First-principles data

Task: estimate the MACE-MPA-0 (machine-learned potential) result for a substitutional Ge impurity at the Sn site (6-fold site) in PdNiAu$_2$Sn$_4$ [P2/m, #10] (sublattice concentration 1/16).
Answer: substitutional energy 0.41 eV

Q: What does DFT (r2SCAN) give for a substitutional Nb impurity at the As site (3-fold site) in arsenic selenide (As$_2$Se$_3$) [C2/m, #12] (sublattice concentration 1/12) (remark: doubtful: it includes the strain energy of another functional's geometry)?
A: The substitutional energy is -0.92 eV.

Q: What does DFT-PBEsol give for a substitutional Nb impurity at the Ta site in TaWCo$_9$Cu [R3m, #160] (sublattice concentration 1/4)?
A: The substitutional energy is 0.22 eV.

Task: estimate the hybrid DFT (HSE06) result for a substitutional Pb impurity at the Cu site in 2H delafossite cuprous aluminate (sublattice concentration 1/8).
Answer: substitutional energy 2.18 eV

Q: What does DFT (LDA) give for a substitutional P impurity at the Se site in ordered Mg$_{0.25}$Zn$_{0.75}$Se [P$\bar{4}$3m, #215] (sublattice concentration 1/16) (remark: doubtful: it includes the strain energy of another functional's geometry)?
A: The substitutional energy is 2.11 eV.

Task: estimate the DFT-PBEsol result for Ag substituting for Pt in B20 PtAl [P213] (1 in 16).
Answer: substitutional energy 1.55 eV

Task: estimate the N12 result for a substitutional La impurity at the Sr site in orthorhombic SrCuO$_2$ (sublattice concentration 1/8) (remark: doubtful: it includes the strain energy of another functional's geometry).
Answer: substitutional energy -1.89 eV

Q: What does DFT (LDA) give for a substitutional Cl impurity at the N site (next to 5 Ti and 1 V) in Ti$_5$VC$_3$N$_3$ [Pm, #6] (sublattice concentration 1/6) (remark: doubtful: it includes the strain energy of another functional's geometry)?
A: The substitutional energy is 3.47 eV.

Q: What does hybrid DFT (HSE06) give for a substitutional In impurity at the Ir site in IrCoGe$_4$ [P4/mmm, #123] (sublattice concentration 1/4)?
A: The substitutional energy is 2.39 eV.

Task: estimate the hybrid DFT (HSE06) result for a substitutional Se impurity at the As site in Sc$_3$AsTe$_3$ [P2$_1$/m, #11] (sublattice concentration 1/4).
Answer: substitutional energy -0.61 eV

Task: estimate the DFT-PBEsol result for a substitutional La impurity at the Ca site in CaYNi$_2$As$_2$ [P$\bar{3}$m1, #164] (sublattice concentration 1/4).
Answer: substitutional energy -0.75 eV

Q: What does optB88-vdW give for a substitutional vanadium impurity at the Ta site in TaNb$_3$Mo [P$\bar{1}$, #2] (sublattice concentration 1/6) (remark: doubtful: it includes the strain energy of another functional's geometry)?
A: The substitutional energy is 0.25 eV.

Q: What does hybrid DFT (HSE06) give for a substitutional As impurity at the Sn site in Sc$_3$RuCo$_2$Sn$_3$ [P$\bar{6}$2m, #189] (sublattice concentration 1/9) (remark: doubtful: it includes the strain energy of another functional's geometry)?
A: The substitutional energy is -2.08 eV.

Task: estimate the r2SCAN+rVV10 result for a substitutional Cu impurity at the Pt site in A15 Nb$_3$Pt (sublattice concentration 1/8).
Answer: substitutional energy 1.89 eV

Task: estimate the DFT-PBEsol result for Al substituting for Sn in BaSnO3 [Imma] (1 in 6).
Answer: substitutional energy -1.25 eV

Task: estimate the HSE06+D3(BJ) result for a substitutional P impurity at the Se site (site 1 of 3) in Nb$_2$W$_2$S$_5$Se$_3$ [Pm, #6] (sublattice concentration 1/6).
Answer: substitutional energy 1.77 eV